When InVO4 (space group Cmcm) (element: Cu) is calculated with HSE, the average binding energy per Cu atom in the voids is -0.80 eV, the relative volume change on filling with copper is 3.2 % and the calculated Eg after Cu filling is 1.96 eV.